{"formula": "trigonal WMoBSi", "sg": "P3m1", "xc": "DFT-PBEsol", "N(E) within ~0.2 eV of E_F [states/eV per atom]": 0.666, "Fermi-surface average of v_F [10⁵ m/s]": 3.634, "intraband plasma frequency ω_p (isotropic average) [eV]": 4.919, "intraband plasma energy for polarisation parallel to the basal plane [eV]": 4.723, "intraband plasma frequency ω_p (E ∥ c) [eV]": 5.291, "direction-averaged ρλ [10⁻¹⁶ Ω m²]": 9.131}
{"formula": "tetragonal VAl₃", "sg": "I4/mmm", "case": "fixed NbAl₃ cell", "xc": "DFT-PBEsol", "N(E) within ~0.2 eV of E_F [states/eV per atom]": 0.236, "Fermi-surface average of v_F [10⁵ m/s]": 2.068}
{"formula": "tetragonal TiAgAl", "sg": "I4mm", "xc": "DFT-PBE", "N(E) within ~0.2 eV of E_F [states/eV per atom]": 0.508, "Fermi-surface average of v_F [10⁵ m/s]": 3.751}
{"formula": "ZrNbCN", "sg": "I41md", "xc": "DFT-PBEsol", "N(E) within ~0.2 eV of E_F [states/eV per atom]": 0.325, "isotropic shear modulus μ (Hill approximation) [GPa]": 181.5, "Young's modulus (Voigt–Reuss–Hill average) [GPa]": 448.4, "c11 [GPa]": 625.9, "c12 [GPa]": 124.5, "c13 [GPa]": 113.0}
{"formula": "AlB2-type ScB₂", "sg": "P6/mmm", "case": "biaxial ε_∥ = +1.6%, (101̄0) plane", "xc": "DFT-r2SCAN", "N(E) within ~0.2 eV of E_F [states/eV per atom]": 0.290, "Fermi-surface average of v_F [10⁵ m/s]": 6.212, "intraband plasma frequency ω_p (isotropic average) [eV]": 5.497, "direction-averaged ρλ [10⁻¹⁶ Ω m²]": 10.71, "energy relative to the unstrained structure [meV per atom]": 7.894, "average of the two in-plane principal stresses (tension taken as positive) [GPa]": 7.619}
{"formula": "YAu", "sg": "Pm-3m", "case": "on the lattice of YCu", "xc": "DFT-r2SCAN", "N(E) within ~0.2 eV of E_F [states/eV per atom]": 0.503, "Fermi-surface average of v_F [10⁵ m/s]": 7.105}
{"formula": "LaSi2", "sg": "I4/mmm", "xc": "DFT-PBE", "N(E) within ~0.2 eV of E_F [states/eV per atom]": 0.415, "Fermi-surface average of v_F [10⁵ m/s]": 7.201}
{"formula": "body-centered tetragonal In", "case": "P = 1 GPa", "xc": "DFT (LDA)", "N(E) within ~0.2 eV of E_F [states/eV per atom]": 0.412, "Fermi-surface average of v_F [10⁵ m/s]": 15.84}
{"formula": "L11 PtCu", "sg": "R-3m", "xc": "WC", "N(E) within ~0.2 eV of E_F [states/eV per atom]": 0.411, "Fermi-surface average of v_F [10⁵ m/s]": 7.652}
{"formula": "WIrGe2", "sg": "Fm-3m", "xc": "DFT-r2SCAN", "N(E) within ~0.2 eV of E_F [states/eV per atom]": 0.552, "Fermi-surface average of v_F [10⁵ m/s]": 5.106, "isotropic shear modulus μ (Hill approximation) [GPa]": 59.92, "Young's modulus (Voigt–Reuss–Hill average) [GPa]": 165.3, "c11 [GPa]": 384.4, "c12 [GPa]": 150.6}
{"formula": "cubic Li₂AuSn", "sg": "F4̄3m", "xc": "optB88-vdW", "N(E) within ~0.2 eV of E_F [states/eV per atom]": 0.258, "Fermi-surface average of v_F [10⁵ m/s]": 10.45}
{"formula": "beta1-Cu₃Al", "case": "biaxial ε_∥ = +2.4%, (001) plane", "xc": "DFT-PBE", "N(E) within ~0.2 eV of E_F [states/eV per atom]": 0.263, "Fermi-surface average of v_F [10⁵ m/s]": 11.85}
{"formula": "tetragonal Ni₂Si", "sg": "I4/mmm", "case": "fixed Pt₂Si cell", "xc": "revPBE", "N(E) within ~0.2 eV of E_F [states/eV per atom]": 0.650, "Fermi-surface average of v_F [10⁵ m/s]": 4.711, "largest local magnetic moment (spin contribution) [Bohr magnetons]": 0.000}
{"formula": "cubic Ta₃HfC₄", "sg": "Pm3̄m", "case": "fixed Ta₃TiC₄ cell", "xc": "DFT-PBEsol", "remark": "doubtful", "N(E) within ~0.2 eV of E_F [states/eV per atom]": 0.267}
{"formula": "orthorhombic TiGeSi", "sg": "Fdd2", "xc": "revPBE", "N(E) within ~0.2 eV of E_F [states/eV per atom]": 0.369}
{"formula": "B2 RhAl", "sg": "Pm3̄m", "case": "P = 1.5 GPa", "xc": "DFT-PBEsol", "N(E) within ~0.2 eV of E_F [states/eV per atom]": 0.261, "Fermi-surface average of v_F [10⁵ m/s]": 5.761, "intraband plasma frequency ω_p (isotropic average) [eV]": 4.927, "direction-averaged ρλ [10⁻¹⁶ Ω m²]": 17.03}
{"formula": "hexagonal Ti₂InB", "sg": "P6₃/mmc", "xc": "LDA (VWN)", "N(E) within ~0.2 eV of E_F [states/eV per atom]": 0.629}
{"formula": "trigonal Hf₃MoAl₂N₂", "sg": "P3m1", "xc": "WC", "N(E) within ~0.2 eV of E_F [states/eV per atom]": 0.334}
{"formula": "fluorite-type LuH2", "sg": "Fm-3m", "case": "at 2 GPa", "xc": "DFT-PBEsol", "N(E) within ~0.2 eV of E_F [states/eV per atom]": 0.189, "Fermi-surface average of v_F [10⁵ m/s]": 7.253, "intraband plasma frequency ω_p (isotropic average) [eV]": 5.184, "direction-averaged ρλ [10⁻¹⁶ Ω m²]": 13.56}
{"formula": "trigonal TaTiSi", "sg": "P3m1", "xc": "WC", "N(E) within ~0.2 eV of E_F [states/eV per atom]": 0.868, "Fermi-surface average of v_F [10⁵ m/s]": 3.163}
{"formula": "hexagonal Be", "sg": "P6₃/mmc", "xc": "DFT-PBEsol", "N(E) within ~0.2 eV of E_F [states/eV per atom]": 0.056, "intraband plasma frequency ω_p (isotropic average) [eV]": 5.714, "intraband plasma energy for polarisation parallel to the basal plane [eV]": 6.120, "intraband plasma frequency ω_p (E ∥ c) [eV]": 4.800, "direction-averaged ρλ [10⁻¹⁶ Ω m²]": 19.08, "ρλ figure of merit for basal-plane transport [10⁻¹⁶ Ω m²]": 17.00}
{"formula": "RuWMo2", "sg": "Fm-3m", "xc": "DFT-PBEsol", "N(E) within ~0.2 eV of E_F [states/eV per atom]": 1.228, "Fermi-surface average of v_F [10⁵ m/s]": 3.753, "isotropic shear modulus μ (Hill approximation) [GPa]": 97.04, "Young's modulus (Voigt–Reuss–Hill average) [GPa]": 262.5, "c11 [GPa]": 394.0, "c12 [GPa]": 248.3}
{"formula": "RuO2", "sg": "P42/mnm", "xc": "r2SCAN+D3(BJ)", "N(E) within ~0.2 eV of E_F [states/eV per atom]": 0.481}
{"formula": "B11 ZrAg", "case": "+1.2% [110] uniaxial strain", "xc": "DFT (LDA)", "N(E) within ~0.2 eV of E_F [states/eV per atom]": 0.553, "Fermi-surface average of v_F [10⁵ m/s]": 4.861, "energy relative to the unstrained structure [meV per atom]": 1.339, "tension-positive uniaxial stress [GPa]": 1.864}